{"formula": "B-V2O5", "sg": "C2/c", "case": "substitutional Rh impurity at the vanadium site (Rh(V)), 1 out of 8", "xc": "r2SCAN+D3(BJ)", "substitution energy [eV]": 6.95}
{"formula": "Nb3W4Mo intermetallic", "sg": "P4mm", "case": "(110) surface, d_slab = 4.5 Å", "xc": "HSEsol", "calculated band gap [eV]": 0.00}
{"formula": "Bi2Se2Te", "case": "substitutional I impurity at the Se site (I(Se)) (6-fold site) in a sheet, 1 out of 14", "xc": "r2SCAN+rVV10", "remark": "doubtful", "work function [eV]": 4.00}
{"formula": "Ca3Mg2Al7 intermetallic", "sg": "C2/m", "xc": "r2SCAN", "density of states within about 0.4 eV of the Fermi level [states/eV per atom]": 0.390}
{"formula": "Co2Ru4Ge2Si", "sg": "Amm2", "xc": "PET-OMat-S (machine-learned potential)", "volume [Å³ per atom]": 13.3}
{"formula": "Zr4SnC2Sb", "sg": "P-6m2", "xc": "PET-OMat-S (machine-learned potential)", "elastic constant C44 [GPa]": 83.92, "Poisson's ratio (Hill average)": 0.269, "longitudinal speed of sound in a polycrystal [km/s]": 5.525, "transverse speed of sound in a polycrystal [km/s]": 3.105, "elastic Debye temperature [K]": 391.5}
{"formula": "CoNi2Sn4", "sg": "C2/m", "case": "(110) surface, 7.6 Å film", "xc": "PET-OMat-S (machine-learned potential)", "surface energy [J/m²]": 1.07}
{"formula": "CrIr intermetallic", "sg": "P4/mmm", "xc": "LDA (VWN)", "density of states within about 0.2 eV of the Fermi level [states/eV per atom]": 0.943, "mean Fermi velocity [10⁵ m/s]": 4.259}
{"formula": "platinum nickel boride (Pt2Ni3B2)", "sg": "C2/m", "case": "neutral Ni monovacancy (V(Ni)) (4-fold site), cell size N_atoms = 35", "xc": "HSE06", "density of states within about 0.4 eV of the Fermi level [states/eV per atom]": 0.333}
{"formula": "lanthanum indium oxide (La9In3O2)", "sg": "P-3m1", "case": "substitutional Sc impurity at the In site (Sc(In)) (site 2 of 2), 1 out of 6", "xc": "HSE06", "density of states within about 0.4 eV of the Fermi level [states/eV per atom]": 0.707}
{"formula": "cesium silver rhodium fluoride (Cs2AgRhF6)", "sg": "Fm-3m", "case": "(110) surface, d_slab = 12.4 Å", "xc": "HSE06", "calculated smallest direct gap [eV]": 3.062}
{"formula": "zirconium platinum germanide (ZrPtGe)", "sg": "Pnma", "xc": "r2SCAN", "formation energy [eV per atom]": -1.07}